Calculated properties

Sr₂Cu₃O₄I₂ (I4/mmm)
functional: DFT-r2SCAN
atomic volume: 20 A^3/atom

BaBi(SeO₃)₂Cl (Cmc2₁)
functional: DFT-r2SCAN
atomic volume: 17 A^3/atom

Cs2Pd2Au (R-3m)
functional: r²SCAN+rVV10
atomic volume: 40 A^3/atom

La₂CuN (Cmcm)
functional: DFT-r2SCAN
atomic volume: 21 A^3/atom

Cu5Si2Se7 (C2)
functional: DFT-r2SCAN
atomic volume: 21 A^3/atom

V₄Cr₂Si₃C₃ (C2/c)
functional: DFT-r2SCAN
atomic volume: 11 A^3/atom

IrI₃ (R3̄)
functional: r²SCAN+rVV10
atomic volume: 33 A^3/atom

YAcNpO₆ (P3̄1c)
functional: r²SCAN+U
atomic volume: 17 A^3/atom

Sc2HfRh5Si2 (P4/mbm)
functional: DFT-r2SCAN
atomic volume: 16 A^3/atom

Cs₂UO₂F₄ (C2/m)
functional: DFT-r2SCAN
atomic volume: 20 A^3/atom

LiSc₅S₈ (F4̄3m)
functional: DFT-r2SCAN
atomic volume: 22 A^3/atom

ZnZr(SO₄)₃ (R3c)
functional: DFT-r2SCAN
atomic volume: 15 A^3/atom

Y₂Rh₅CuSi₂ (P4/mbm)
functional: DFT-r2SCAN
atomic volume: 16 A^3/atom

La2Ni2Ga (Immm)
functional: DFT-r2SCAN
atomic volume: 20 A^3/atom

Ni₇Pt₄ (P1̄)
functional: DFT-r2SCAN
atomic volume: 13 A^3/atom

RaSe₃ (P4̄2₁m)
functional: r²SCAN+rVV10
atomic volume: 30 A^3/atom